DFT results

Q: What does WC give for Ca3PClI2 (space group P4/mmm)?
A: The bulk modulus is 37 GPa.

Q: What does PBEsol give for the (110) surface of MgYPdAg (space group F-43m) (12.0 Å film)?
A: The density of states within about 0.2 eV of the Fermi level is 0.642 states/eV per atom.

Q: What does PBEsol give for Mo₄TaW₃ (space group Immm)?
A: The density of states within about 0.2 eV of the Fermi level is 0.495 states/eV per atom, the shear modulus (Hill average) is 132.5 GPa, the Young's modulus (Hill average) is 344.4 GPa, the Poisson's ratio (Hill average) is 0.300, the longitudinal speed of sound in a polycrystal is 5.607 km/s and the transverse speed of sound in a polycrystal is 2.999 km/s.

Task: estimate the r2SCAN+D3(BJ) result for As₂In₄PSb (space group I-42m).
Answer: formation energy -0.32 eV/atom

Q: What does HSE06 give for a neutral Hf_{Zr} center (site 2 of 2) in HfSe₈TaZr₂ (space group P2/m) (supercell size: 24 atoms, reference: pure elements) (remark: doubtful: it includes the strain energy of another functional's geometry)?
A: The formation energy is 0.05 eV.

Q: What does HSE06 give for O₄VZr (space group C2/m)?
A: The lattice constant a is 12.73 Å, the lattice constant b is 3.859 Å and the lattice constant c is 6.665 Å.

Q: What does r2SCAN+SOC give for ScZrRuIn (space group P4mm)?
A: The calculated band gap is 0.00 eV.

Q: What does HSE06 give for the Ge₄S₂Se₃Sn(11-20) surface (space group R3m) (5.9 Å slab) (remark: doubtful: the cells may differ in a second way, such as a distortion that only some of them made, so their differences needn't come from the stated change)?
A: The calculated smallest direct gap is 0.988 eV.

Task: estimate the HISS result for the (10-11) surface of Sc6ReO12 (space group R-3) (11.7 Å film) (remark: doubtful: it includes the strain energy of another functional's geometry).
Answer: surface energy 1.48 J/m2

Q: What does PBEsol give for Mo₃Sb₂V₃ (space group R32)?
A: The bulk modulus is 218 GPa.

Task: estimate the r2SCAN result for a neutral Co_{Si} center (next to 7 Co and 3 Ni) in Co₃NiSi₂ (space group Pmn2₁) (calculated in a cell of 24 atoms).
Answer: density of states within about 0.4 eV of the Fermi level 0.499 states/eV per atom, spin polarisation near the Fermi level -30.61 %, net spin moment of the cell 14.95 μB and largest spin moment on one atom 2.172 μB

Q: What does HSE06 give for the (101) surface of La2SbO2 (space group I4/mmm) (7.7 Å film) (remark: doubtful: the cells may differ in a second way, such as a distortion that only some of them made, so their differences needn't come from the stated change)?
A: The work function is 1.69 eV.

Task: estimate the HSE06 result for the (010) surface of MgCdZn2Se4 (space group Cm) (4.1 Å film).
Answer: calculated smallest direct gap 3.351 eV

Q: What does r2SCAN give for Co₄MgSn₆ (space group I-42m)?
A: The density of states within about 0.4 eV of the Fermi level is 0.411 states/eV per atom.

Q: What does PBEsol give for CLu₄S₃ (space group Cmmm)?
A: The density of states within about 0.4 eV of the Fermi level is 0.252 states/eV per atom.

Task: estimate the HSEsol result for Co₂TaV₃ (space group Fmm2).
Answer: density of states within about 0.4 eV of the Fermi level 0.655 states/eV per atom and energy of mixing from Ta2Co and V2Co in the I4/mcm structure 30.54 meV/atom